* cubic IrAl (Pm-3m, No. 221), freestanding (100) thin film (t = 1.95 nm), 13 atomic layers, both faces Al-terminated, 300 K, current along [011]: RPBE on rescaled r2SCAN geometries (remark: not checked against measurements; the relaxation wasn't fully converged) G_ball/W 9.92 G₀/nm, ballistic electrical conductance divided by cross-section area 0.390 ×10¹⁵ S/m², area-normalized ballistic conductance relative to bulk 1.21, (σ/τ)/(σ/τ)_bulk at equal constant τ 0.993, ratio of majority-spin to total ballistic conductance 59 %
* Mg-Ta co-doped h-BN-like AlN (25% Mg, 12.5% Ta of cation sites), constrained to be planar, clamped to the wurtzite phase's (0001) plane at +2% biaxial strain, one quasi-random Al30Mg12Ta6N48 cell: DFT-PBEsol (remark: the same calculation in HSE06 missed its lab check) computed E_gap (counting any defect levels) 0.72 eV